DFT results

## ordered ReS0.5Se0.5Te (P3m1)
rev-vdW-DF2 results
volumetric mass density: 9.377 g cm⁻³
average distance from each atom to its closest neighbor: 2.581 Å
unit-cell parameter a: 3.392 Å
c lattice constant: 13.13 Å
mean Re-site bond distance (CN = 6): 2.595 Å